| Compound | Space group | System | Method | Calculated energy band gap [eV] |
|---|---|---|---|---|
| CdAlGaS4 | I-4 | 1 + 1 superlattice | HSE06@PBE | 3.33 |
| Hf1 S1 Se1 | - | 2D form | PBE0@PBE | 2.23 |